Relaxed structures from a DFT study of S substituting for Si at the coincidence interface of tetragonal MoSi2(110) with TiN(001)

They can include metastable forms and reference structures, such as a clean host or a free molecule. Learned potentials proposed many of the starting structures, and made any amorphous part.

A periodic cell (Mo36N48SSi71Ti48), relaxed in r2SCAN with the first 42 atoms held:
204
Lattice="9.0347 0 0 -2.2909 11.755 0 0 0 22.8702" pbc="T T T"
N 0.234 2.967 19.016
N 0.354 5.9 19.038
N 3.402 5.889 19.049
N 6.381 5.885 19.012
N 0.542 8.801 19.038
N 3.549 8.817 19.012
N 6.528 8.812 19.049
N 0.661 11.735 19.016
Ti 1.741 4.432 19.087
Ti 7.868 4.49 19.138
Ti 1.939 7.335 19.089
Ti -1.043 7.367 19.089
Ti 2.062 10.212 19.138
Ti -0.845 10.27 19.087
N 3.169 2.986 19.243
N 6.285 2.974 19.232
Ti 4.832 4.366 19.161
Ti 5.098 10.336 19.161
N -2.274 11.716 19.243
N 3.646 11.728 19.232
Ti 4.453 1.367 19.298
Ti 7.768 1.58 19.298
Ti 4.965 7.351 19.362
Ti 1.593 1.473 19.489
Mo 2.753 3.388 21.63
Mo -1.858 11.313 21.63
Si 2.808 0.728 21.701
Si 0.378 2.219 21.701
Mo 7.155 3.436 21.716
Si 0.463 4.779 21.66
Si 2.681 6.054 21.713
Si 7.207 6.079 21.724
Si 2.723 8.623 21.724
Si 7.25 8.648 21.713
Si 0.433 9.923 21.66
Mo 2.775 11.266 21.716
Si 7.232 0.849 21.844
Si 4.989 2.098 21.844
Si 4.942 4.861 21.774
Si 4.988 9.841 21.774
Mo 0.448 7.351 21.876
Mo 4.965 7.351 21.97
Si 6.105 0.145 1.124
Si 1.581 0.164 1.063
Mo 3.839 1.461 1.097
Mo 8.381 1.489 1.097
Si 1.605 2.786 1.064
Si 6.117 2.806 1.123
Si -0.692 4.099 1.076
Si 3.815 4.075 1.073
Mo 1.577 5.364 1.132
Si -0.674 6.701 1.121
Si 1.57 8.003 1.12
Mo -0.681 9.341 1.132
Si 1.588 10.606 1.075
Si 6.115 10.63 1.073
Mo 6.101 5.364 1.162
Si 3.82 6.703 1.167
Si 6.111 8.002 1.167
Mo 3.83 9.34 1.161
Si 2.73 0.824 3.368
Si 7.258 0.835 3.376
Si 0.455 2.128 3.373
Si 4.964 2.118 3.375
Mo 2.716 3.425 3.372
Mo 7.241 3.424 3.383
Si 0.463 4.744 3.376
Si 4.978 4.747 3.376
Si 2.691 6.035 3.389
Si 7.217 6.043 3.388
Mo 0.449 7.353 3.396
Mo 4.967 7.353 3.409
Si 2.715 8.665 3.388
Si 7.241 8.672 3.39
Si 0.431 9.962 3.373
Si 4.954 9.96 3.376
Mo -1.822 11.284 3.373
Mo 2.69 11.284 3.378
Si 1.59 0.168 5.632
Si 6.107 0.162 5.625
Mo 3.844 1.479 5.636
Mo 8.374 1.481 5.646
Si 1.596 2.785 5.632
Si 6.122 2.793 5.628
Si -0.685 4.085 5.645
Si 3.825 4.079 5.627
Mo 6.108 5.383 5.646
Mo 3.829 9.323 5.643
Si 1.577 10.622 5.629
Si 6.107 10.631 5.632
Mo 1.581 5.388 5.658
Si -0.666 6.711 5.652
Si 3.848 6.71 5.657
Si 1.563 8.001 5.651
Si 6.087 8.003 5.66
Mo -0.684 9.321 5.655
Si 4.944 2.107 7.844
Si 2.746 0.823 7.934
Si 7.267 0.83 7.886
Si 0.444 2.133 7.937
Mo 2.712 3.412 7.912
Mo 7.219 3.392 7.941
Si 0.473 4.751 7.921
Si 4.955 4.774 7.855
Si 7.227 6.053 7.914
Mo 0.448 7.361 7.916
Mo 4.975 7.354 7.893
Si 2.71 8.655 7.913
Si 4.97 9.943 7.871
Si 0.431 9.964 7.928
Mo -1.803 11.297 7.916
Mo 2.688 11.3 7.876
Si 2.692 6.049 7.955
Si 7.247 8.673 7.969
Si 6.172 0.042 10.025
Mo 6.098 5.361 9.99
Mo 3.846 9.309 10.014
Si -0.657 4.208 10.123
Si 3.81 4.152 10.093
Si 1.653 10.573 10.12
Si 6.089 10.615 10.086
Si 1.551 0.259 10.164
Mo 3.946 1.474 10.219
Mo 8.313 1.475 10.197
Si 1.659 2.734 10.176
S 6.088 2.901 10.195
Mo 1.576 5.363 10.16
Si -0.652 6.751 10.234
Si 3.84 6.755 10.214
Si 6.111 7.942 10.215
Si 1.574 7.993 10.238
Mo -0.665 9.403 10.207
Ti 0.262 3.021 12.413
Ti 0.627 11.689 12.406
Ti 0.059 0.022 12.622
N 4.536 1.437 12.577
N 7.699 1.519 12.582
Ti 3.135 2.939 12.637
Ti 3.586 11.645 12.58
Ti 6.311 3.027 12.73
Ti 3.392 5.847 12.743
Ti 6.413 5.967 12.7
Ti 3.503 8.723 12.71
Ti 6.522 8.851 12.707
N -0.89 10.197 12.693
N 1.595 1.472 12.826
N 4.795 4.378 12.82
N 7.838 4.439 12.833
N 1.782 4.486 12.76
Ti 0.351 5.895 12.836
N -1.086 7.337 12.845
N 1.97 7.352 12.842
Ti 0.545 8.796 12.836
N 2.078 10.255 12.824
N 5.145 10.326 12.826
N 4.961 7.346 12.888
N 2.995 0.007 14.831
N 6.015 0.023 14.834
N 9.032 0.009 14.823
Ti 1.592 1.471 14.802
Ti 4.59 1.457 14.807
Ti 7.627 1.469 14.808
N 0.191 2.935 14.843
N 3.195 2.932 14.832
N 6.205 2.92 14.839
N 6.379 5.867 14.849
N 3.548 8.834 14.845
N 6.551 8.836 14.847
Ti 1.778 4.388 14.897
Ti 4.809 4.396 14.867
Ti 7.794 4.385 14.864
N 0.363 5.88 14.867
N 3.377 5.866 14.858
Ti -1.085 7.341 14.908
Ti 1.972 7.357 14.911
Ti 4.968 7.355 14.867
N 0.529 8.82 14.863
Ti -0.888 10.306 14.887
Ti 2.144 10.323 14.86
Ti 5.117 10.312 14.851
Ti 3.009 0.043 17.014
Ti 6.01 0.028 17.047
Ti 9.028 0.022 17.002
N 1.593 1.471 17.006
N 4.601 1.475 17.043
N 7.618 1.466 17.048
Ti 0.174 2.897 17.019
Ti 3.187 2.92 17.011
Ti 6.212 2.916 16.998
N 1.786 4.402 17.011
N 4.792 4.388 17.048
N 7.806 4.399 17.026
Ti 0.365 5.871 16.962
Ti 3.417 5.892 17.012
Ti 6.365 5.888 17.011
N 1.959 7.344 17.018
N -1.064 7.358 17.015
N 4.965 7.352 17.022
Ti 0.53 8.827 16.959
Ti 3.566 8.817 17.008
Ti 6.513 8.811 17.015
N -0.893 10.297 17.001
N 2.124 10.303 17.021
N 5.136 10.312 17.042

A periodic cell (Mo36N48SSi71Ti48), relaxed in r2SCAN with the first 42 atoms held:
204
Lattice="9.0347 0 0 -2.2909 11.755 0 0 0 22.8702" pbc="T T T"
N 0.234 2.967 19.016
N 0.354 5.9 19.038
N 3.402 5.889 19.049
N 6.381 5.885 19.012
N 0.542 8.801 19.038
N 3.549 8.817 19.012
N 6.528 8.812 19.049
N 0.661 11.735 19.016
Ti 1.741 4.432 19.087
Ti 7.868 4.49 19.138
Ti 1.939 7.335 19.089
Ti -1.043 7.367 19.089
Ti 2.062 10.212 19.138
Ti -0.845 10.27 19.087
N 3.169 2.986 19.243
N 6.285 2.974 19.232
Ti 4.832 4.366 19.161
Ti 5.098 10.336 19.161
N -2.274 11.716 19.243
N 3.646 11.728 19.232
Ti 4.453 1.367 19.298
Ti 7.768 1.58 19.298
Ti 4.965 7.351 19.362
Ti 1.593 1.473 19.489
Mo 2.753 3.388 21.63
Mo -1.858 11.313 21.63
Si 2.808 0.728 21.701
Si 0.378 2.219 21.701
Mo 7.155 3.436 21.716
Si 0.463 4.779 21.66
Si 2.681 6.054 21.713
Si 7.207 6.079 21.724
Si 2.723 8.623 21.724
Si 7.25 8.648 21.713
Si 0.433 9.923 21.66
Mo 2.775 11.266 21.716
Si 7.232 0.849 21.844
Si 4.989 2.098 21.844
Si 4.942 4.861 21.774
Si 4.988 9.841 21.774
Mo 0.448 7.351 21.876
Mo 4.965 7.351 21.97
Si 1.577 0.17 1.062
Si 6.101 0.15 1.122
Mo 3.835 1.467 1.094
Mo 8.378 1.494 1.095
Si 1.6 2.791 1.063
Si 6.112 2.81 1.122
Si -0.697 4.103 1.074
Si 3.81 4.08 1.072
Mo 1.571 5.368 1.128
Si -0.68 6.707 1.118
Si 1.566 8.009 1.119
Mo -0.686 9.347 1.127
Si 1.584 10.612 1.072
Si 6.111 10.636 1.071
Mo 6.096 5.369 1.158
Si 3.813 6.707 1.163
Si 6.106 8.008 1.164
Mo 3.825 9.346 1.157
Si 2.724 0.836 3.371
Si 7.249 0.845 3.372
Si 0.447 2.138 3.371
Si 4.956 2.128 3.373
Mo 2.707 3.435 3.369
Mo 7.233 3.432 3.374
Si 0.454 4.754 3.367
Si 4.968 4.757 3.372
Si 2.682 6.046 3.385
Si 7.206 6.053 3.385
Mo 0.439 7.365 3.39
Mo 4.955 7.364 3.399
Si 2.706 8.675 3.382
Si 7.231 8.683 3.384
Si 0.425 9.975 3.363
Si 4.945 9.972 3.372
Mo -1.827 11.293 3.367
Mo 2.681 11.295 3.373
Si 1.579 0.185 5.626
Si 6.094 0.178 5.622
Mo 3.836 1.493 5.637
Mo 8.364 1.491 5.64
Si 1.586 2.802 5.632
Si 6.103 2.808 5.625
Si -0.697 4.103 5.624
Si 3.815 4.092 5.627
Mo 1.562 5.403 5.647
Mo 6.094 5.397 5.632
Si -0.682 6.722 5.645
Si 1.548 8.017 5.642
Si 6.066 8.015 5.633
Mo 3.812 9.345 5.63
Si 1.567 10.638 5.626
Si 6.09 10.649 5.625
Si 3.831 6.719 5.659
Mo -0.7 9.337 5.651
Mo 4.906 7.358 7.833
Si 2.732 0.84 7.922
Si 7.249 0.867 7.887
Si 4.946 2.134 7.893
Si 0.429 2.159 7.923
Mo 2.697 3.423 7.915
Mo 7.22 3.449 7.885
Si 0.448 4.768 7.916
Si 4.947 4.79 7.876
Si 2.661 6.047 7.928
Si 7.189 6.091 7.901
Mo 0.421 7.381 7.919
Si 2.694 8.675 7.902
Si 7.223 8.695 7.897
Si 0.415 9.983 7.927
Si 4.955 9.955 7.86
Mo -1.822 11.316 7.912
Mo 2.674 11.311 7.877
Si 6.126 0.126 10.025
Si 6.055 2.917 10.038
Mo 6.065 5.514 10.015
Mo 3.862 9.321 9.994
Si 3.843 4.11 10.112
Si -0.779 4.181 10.129
Si 3.725 6.762 10.13
Si 1.634 10.568 10.119
Si 6.059 10.736 10.079
Si 1.54 0.252 10.177
Mo 3.914 1.464 10.213
Mo 8.281 1.562 10.212
Si 1.627 2.735 10.163
Mo 1.553 5.33 10.169
Si -0.605 6.695 10.219
Si 1.543 8.013 10.222
Mo -0.714 9.383 10.178
S 6.122 8.057 10.449
Ti 0.62 11.684 12.447
Ti 0.278 3.006 12.465
N 4.529 1.415 12.597
N 7.697 1.507 12.6
Ti 3.14 2.928 12.619
Ti 3.44 5.836 12.622
Ti 3.58 11.631 12.648
Ti -2.241 11.748 12.602
Ti 6.367 3.042 12.667
N 1.798 4.489 12.728
N -0.887 10.193 12.729
N 1.598 1.469 12.833
N 4.812 4.37 12.825
N 7.858 4.436 12.811
Ti 0.376 5.897 12.843
Ti 6.433 5.953 12.824
Ti 3.522 8.711 12.796
Ti 0.549 8.79 12.84
Ti 6.555 8.815 12.774
N 2.088 10.247 12.804
N 5.149 10.298 12.816
N -1.061 7.338 12.856
N 1.996 7.343 12.856
N 4.967 7.331 12.9
N 0 0.004 14.829
N 2.998 0.003 14.831
N 6.016 0.014 14.835
Ti 1.593 1.47 14.801
Ti 4.603 1.468 14.797
Ti 7.623 1.454 14.807
N 0.198 2.931 14.834
N 3.197 2.927 14.83
N 6.212 2.915 14.836
Ti 1.811 4.404 14.89
Ti 4.798 4.379 14.859
Ti 7.801 4.367 14.877
N 0.373 5.872 14.869
N 3.385 5.854 14.853
N 6.39 5.857 14.868
Ti -1.056 7.348 14.927
Ti 1.981 7.337 14.912
Ti 4.955 7.329 14.899
N 0.539 8.816 14.869
N 3.551 8.828 14.861
N 6.554 8.829 14.866
Ti -0.886 10.305 14.903
Ti 2.146 10.314 14.867
Ti 5.128 10.307 14.866
Ti -0.003 0.02 17.013
Ti 3.013 0.044 17.015
Ti 6.011 0.026 17.025
N 1.596 1.47 17.009
N 4.604 1.473 17.047
N 7.622 1.465 17.047
Ti 0.176 2.894 17.015
Ti 3.195 2.919 17.015
Ti 6.214 2.91 17.026
N 1.792 4.399 17.007
N 4.794 4.383 17.047
N 7.812 4.393 17.029
Ti 0.37 5.869 16.962
Ti 3.42 5.886 17.029
Ti 6.366 5.881 16.996
N 1.961 7.339 17.019
N 4.966 7.346 17.042
N -1.057 7.354 17.025
Ti 0.535 8.83 16.965
Ti 3.568 8.807 16.997
Ti 6.516 8.806 17.01
N -0.889 10.296 17.01
N 2.124 10.301 17.026
N 5.14 10.31 17.049

A periodic cell (Mo36N48SSi71Ti48), relaxed in r2SCAN with the first 42 atoms held:
204
Lattice="9.0347 0 0 -2.2909 11.755 0 0 0 22.8702" pbc="T T T"
N 0.234 2.967 19.016
N 0.354 5.9 19.038
N 3.402 5.889 19.049
N 6.381 5.885 19.012
N 0.542 8.801 19.038
N 3.549 8.817 19.012
N 6.528 8.812 19.049
N 0.661 11.735 19.016
Ti 1.741 4.432 19.087
Ti 7.868 4.49 19.138
Ti 1.939 7.335 19.089
Ti -1.043 7.367 19.089
Ti 2.062 10.212 19.138
Ti -0.845 10.27 19.087
N 3.169 2.986 19.243
N 6.285 2.974 19.232
Ti 4.832 4.366 19.161
Ti 5.098 10.336 19.161
N -2.274 11.716 19.243
N 3.646 11.728 19.232
Ti 4.453 1.367 19.298
Ti 7.768 1.58 19.298
Ti 4.965 7.351 19.362
Ti 1.593 1.473 19.489
Mo 2.753 3.388 21.63
Mo -1.858 11.313 21.63
Si 2.808 0.728 21.701
Si 0.378 2.219 21.701
Mo 7.155 3.436 21.716
Si 0.463 4.779 21.66
Si 2.681 6.054 21.713
Si 7.207 6.079 21.724
Si 2.723 8.623 21.724
Si 7.25 8.648 21.713
Si 0.433 9.923 21.66
Mo 2.775 11.266 21.716
Si 7.232 0.849 21.844
Si 4.989 2.098 21.844
Si 4.942 4.861 21.774
Si 4.988 9.841 21.774
Mo 0.448 7.351 21.876
Mo 4.965 7.351 21.97
Si 6.102 0.139 1.121
Si 1.578 0.158 1.063
Mo 3.837 1.457 1.097
Mo 8.379 1.484 1.097
Si 1.602 2.781 1.063
Si 6.114 2.801 1.122
Si -0.695 4.094 1.073
Si 3.813 4.071 1.071
Mo 1.574 5.359 1.132
Si -0.677 6.697 1.118
Si 1.568 7.998 1.121
Mo -0.684 9.335 1.132
Si 1.585 10.601 1.074
Si 6.112 10.625 1.072
Mo 6.098 5.359 1.161
Si 3.817 6.698 1.166
Si 6.108 7.997 1.167
Mo 3.826 9.335 1.162
Si 2.724 0.815 3.368
Si 7.252 0.825 3.37
Si 0.45 2.119 3.371
Si 4.958 2.11 3.372
Mo 2.71 3.417 3.374
Mo 7.236 3.416 3.378
Si 0.459 4.737 3.37
Si 4.972 4.739 3.375
Si 2.686 6.027 3.391
Si 7.212 6.035 3.384
Mo 0.444 7.342 3.399
Mo 4.96 7.343 3.407
Si 2.709 8.655 3.388
Si 7.234 8.662 3.39
Si 4.947 9.95 3.375
Si 0.425 9.953 3.372
Mo -1.827 11.273 3.37
Mo 2.682 11.275 3.379
Si 6.097 0.147 5.62
Si 1.581 0.153 5.629
Mo 3.831 1.475 5.64
Mo 8.369 1.463 5.638
Si 1.588 2.773 5.626
Si 6.109 2.778 5.618
Si -0.687 4.075 5.626
Si 3.815 4.065 5.631
Mo 6.098 5.376 5.64
Mo 3.82 9.304 5.642
Si 1.568 10.608 5.626
Si 6.095 10.616 5.627
Mo 1.577 5.369 5.667
Si -0.677 6.698 5.657
Si 3.838 6.696 5.659
Si 1.551 7.987 5.654
Si 6.075 7.989 5.662
Mo -0.697 9.308 5.655
Si 4.972 4.758 7.828
Si 2.733 0.802 7.924
Si 7.256 0.815 7.88
Si 0.433 2.116 7.909
Si 4.958 2.086 7.868
Mo 7.237 3.392 7.872
Si 0.455 4.738 7.931
Si 7.205 6.028 7.935
Mo 0.429 7.341 7.92
Mo 4.952 7.337 7.904
Si 2.691 8.648 7.914
Si 0.413 9.945 7.921
Si 4.953 9.932 7.873
Mo -1.822 11.282 7.909
Mo 2.673 11.279 7.863
Mo 2.722 3.409 7.98
Si 2.673 6.045 7.965
Si 7.227 8.653 7.968
Si 6.12 0.092 10.015
Si 6.111 2.758 10.016
Mo 6.029 5.325 10.031
Mo 3.823 9.328 10.011
Si -0.774 4.133 10.131
Si 1.622 10.556 10.109
Si 6.065 10.601 10.102
Si 1.536 0.19 10.164
Mo 3.905 1.425 10.171
Mo 8.293 1.463 10.213
Si 1.528 2.648 10.154
S 3.775 3.999 10.178
Mo 1.554 5.324 10.176
Si -0.698 6.688 10.219
Si 3.781 6.822 10.248
Si 6.087 7.911 10.219
Si 1.532 7.979 10.229
Mo -0.682 9.353 10.183
Ti 0.295 3.02 12.446
Ti 0.623 11.696 12.43
Ti 0.057 0.013 12.632
N 4.544 1.444 12.587
N 7.708 1.528 12.597
Ti 6.362 3.074 12.598
Ti 3.581 11.646 12.649
Ti 3.187 2.951 12.702
N 1.818 4.498 12.717
Ti 6.415 5.974 12.725
Ti 3.519 8.735 12.726
Ti 6.527 8.85 12.708
N -0.887 10.207 12.722
N 1.606 1.478 12.838
N 4.804 4.396 12.84
N 7.869 4.455 12.813
Ti 0.362 5.91 12.829
Ti 3.411 5.881 12.77
N -1.073 7.348 12.845
N 1.977 7.365 12.845
Ti 0.552 8.812 12.843
N 2.083 10.266 12.809
N 5.149 10.331 12.827
N 4.97 7.359 12.897
N -0.002 0.016 14.831
N 3.001 0.013 14.836
N 6.022 0.029 14.832
Ti 1.596 1.469 14.804
Ti 4.613 1.477 14.809
Ti 7.627 1.482 14.796
N 0.199 2.943 14.831
N 3.201 2.941 14.826
N 6.216 2.926 14.837
Ti 1.78 4.398 14.891
Ti 4.835 4.4 14.87
Ti 7.795 4.386 14.861
N 0.372 5.884 14.862
N 3.388 5.874 14.861
N 6.39 5.874 14.852
Ti -1.073 7.347 14.908
Ti 1.975 7.365 14.914
Ti 4.979 7.365 14.881
N 0.535 8.827 14.867
N 3.552 8.842 14.851
N 6.558 8.842 14.851
Ti -0.892 10.304 14.893
Ti 2.145 10.331 14.864
Ti 5.127 10.318 14.857
Ti -0.003 0.028 17.011
Ti 6.012 0.031 17.02
Ti 3.014 0.051 17.017
N 1.595 1.475 17.006
N 4.605 1.48 17.05
N 7.622 1.472 17.047
Ti 0.179 2.903 17.015
Ti 3.192 2.924 16.983
Ti 6.216 2.917 17.044
N 1.79 4.406 17.008
N 4.798 4.391 17.048
N 7.809 4.4 17.023
Ti 0.365 5.873 16.961
Ti 3.419 5.893 17.009
Ti 6.371 5.893 17.01
N 1.961 7.347 17.019
N -1.061 7.36 17.015
N 4.968 7.354 17.028
Ti 0.532 8.831 16.959
Ti 3.568 8.818 17.009
Ti 6.516 8.812 17.018
N -0.89 10.3 17.007
N 2.124 10.305 17.023
N 5.14 10.317 17.045

A periodic cell (Mo36N48SSi71Ti48), relaxed in r2SCAN with the first 42 atoms held:
204
Lattice="9.0347 0 0 -2.2909 11.755 0 0 0 22.8702" pbc="T T T"
N 0.234 2.967 19.016
N 0.354 5.9 19.038
N 3.402 5.889 19.049
N 6.381 5.885 19.012
N 0.542 8.801 19.038
N 3.549 8.817 19.012
N 6.528 8.812 19.049
N 0.661 11.735 19.016
Ti 1.741 4.432 19.087
Ti 7.868 4.49 19.138
Ti 1.939 7.335 19.089
Ti -1.043 7.367 19.089
Ti 2.062 10.212 19.138
Ti -0.845 10.27 19.087
N 3.169 2.986 19.243
N 6.285 2.974 19.232
Ti 4.832 4.366 19.161
Ti 5.098 10.336 19.161
N -2.274 11.716 19.243
N 3.646 11.728 19.232
Ti 4.453 1.367 19.298
Ti 7.768 1.58 19.298
Ti 4.965 7.351 19.362
Ti 1.593 1.473 19.489
Mo 2.753 3.388 21.63
Mo -1.858 11.313 21.63
Si 2.808 0.728 21.701
Si 0.378 2.219 21.701
Mo 7.155 3.436 21.716
Si 0.463 4.779 21.66
Si 2.681 6.054 21.713
Si 7.207 6.079 21.724
Si 2.723 8.623 21.724
Si 7.25 8.648 21.713
Si 0.433 9.923 21.66
Mo 2.775 11.266 21.716
Si 7.232 0.849 21.844
Si 4.989 2.098 21.844
Si 4.942 4.861 21.774
Si 4.988 9.841 21.774
Mo 0.448 7.351 21.876
Mo 4.965 7.351 21.97
Si 1.6 0.136 1.064
Si 6.124 0.117 1.121
Mo 3.858 1.432 1.095
Mo 8.401 1.46 1.094
Si 1.623 2.758 1.061
Si 6.135 2.777 1.121
Si 3.832 4.047 1.069
Si -0.674 4.072 1.072
Mo 1.594 5.336 1.125
Si -0.657 6.673 1.117
Si 1.589 7.976 1.119
Mo -0.662 9.313 1.13
Si 1.606 10.579 1.072
Si 6.133 10.602 1.073
Mo 6.119 5.338 1.156
Si 3.838 6.674 1.164
Si 6.13 7.974 1.163
Mo 3.848 9.313 1.16
Si 2.765 0.771 3.372
Si 7.293 0.781 3.371
Si 0.492 2.075 3.368
Si 4.997 2.065 3.37
Mo 2.749 3.374 3.365
Mo 7.275 3.373 3.371
Si 0.5 4.692 3.368
Si 5.008 4.693 3.364
Si 2.726 5.983 3.382
Si 7.251 5.991 3.382
Mo 0.484 7.301 3.393
Mo 4.999 7.301 3.399
Si 2.751 8.613 3.385
Si 7.274 8.619 3.384
Si 0.468 9.911 3.367
Si 4.988 9.909 3.373
Mo -1.784 11.229 3.37
Mo 2.725 11.231 3.375
Si 1.642 0.089 5.636
Si 6.157 0.087 5.622
Mo 3.895 1.405 5.633
Mo 8.429 1.398 5.63
Si 1.653 2.707 5.628
Si 6.163 2.711 5.612
Si -0.629 4.008 5.618
Si 3.877 4.001 5.625
Mo 1.635 5.316 5.65
Mo 6.148 5.311 5.626
Si -0.607 6.634 5.65
Si 3.893 6.629 5.647
Si 1.618 7.927 5.643
Si 6.132 7.927 5.644
Mo -0.629 9.236 5.65
Mo 3.878 9.244 5.639
Si 1.628 10.55 5.623
Si 6.156 10.554 5.633
Si 7.269 5.934 7.841
Si 2.807 0.723 7.939
Si 7.334 0.741 7.878
Si 0.517 2.024 7.917
Si 5.024 2.014 7.885
Mo 2.779 3.316 7.918
Mo 7.313 3.314 7.853
Si 0.552 4.627 7.9
Si 5.035 4.66 7.871
Mo 5.022 7.26 7.875
Si 2.78 8.572 7.915
Si 7.293 8.568 7.922
Si 0.504 9.862 7.908
Si 5.034 9.863 7.884
Mo -1.745 11.197 7.914
Mo 2.753 11.203 7.866
Si 2.756 5.937 7.969
Mo 0.501 7.206 7.957
Si 6.234 0.012 10.012
Si 6.166 2.743 10.018
Mo 6.2 5.279 9.977
Mo 3.93 9.25 10.03
Si -0.642 3.948 10.052
Si 3.958 4.005 10.098
Mo -0.547 9.154 10.052
Si 1.684 10.489 10.132
Si 1.628 0.049 10.214
Mo 3.996 1.366 10.241
Mo 8.384 1.388 10.164
Si 1.71 2.576 10.159
Mo 1.674 5.183 10.229
S -0.516 6.597 10.24
Si 3.925 6.63 10.19
Si 6.122 7.844 10.153
Si 1.753 7.977 10.246
Si 6.209 10.51 10.172
Ti 0.266 3.04 12.402
Ti 6.493 8.929 12.422
Ti 3.107 2.969 12.549
N 4.515 1.453 12.599
N 7.669 1.55 12.61
Ti 0.624 11.735 12.564
Ti 3.568 11.672 12.6
Ti 0.017 0.056 12.741
Ti 6.332 3.098 12.671
N 1.752 4.543 12.661
N 1.573 1.522 12.844
N 4.756 4.429 12.799
N 7.815 4.495 12.782
Ti 3.348 5.88 12.769
Ti 0.291 5.952 12.8
Ti 6.369 6.047 12.781
N 1.931 7.409 12.814
Ti 3.484 8.774 12.78
Ti 0.464 8.852 12.833
N 2.067 10.295 12.806
N -1.139 7.436 12.878
N 4.945 7.403 12.874
N -0.939 10.299 12.883
N 5.123 10.364 12.877
N 2.983 0.043 14.837
N 6 0.052 14.84
Ti 1.588 1.517 14.821
Ti 4.588 1.51 14.799
Ti 7.596 1.511 14.818
N 0.174 2.975 14.835
N 3.175 2.967 14.819
N 6.19 2.961 14.83
N 0.334 5.913 14.837
N 3.355 5.898 14.846
N 9.009 0.051 14.87
Ti 1.758 4.419 14.885
Ti 4.782 4.413 14.853
Ti 7.777 4.422 14.851
N 6.36 5.902 14.85
Ti -1.11 7.404 14.916
Ti 1.931 7.379 14.901
Ti 4.945 7.395 14.88
N 0.51 8.854 14.871
N 3.524 8.86 14.86
N 6.525 8.868 14.903
Ti -0.924 10.317 14.905
Ti 2.126 10.35 14.877
Ti 5.119 10.331 14.867
Ti 9.022 0.042 17.013
Ti 3.011 0.067 17.014
N 1.588 1.492 17.015
N 4.594 1.494 17.041
Ti 0.164 2.918 17.013
Ti 3.181 2.938 17.021
Ti 6.202 2.936 17.006
N 1.776 4.42 16.994
N 4.78 4.403 17.04
N 7.799 4.416 17.02
Ti 0.352 5.883 16.954
Ti 3.401 5.904 16.998
Ti 6.355 5.908 16.996
N -1.076 7.371 17.023
N 1.944 7.356 17.011
N 4.955 7.364 17.032
Ti 0.518 8.841 16.969
Ti 3.553 8.828 16.998
Ti 6.493 8.819 17.045
N -0.905 10.313 17.035
N 2.115 10.319 17.03
Ti 6.001 0.047 17.055
N 7.608 1.488 17.056
N 5.125 10.326 17.057
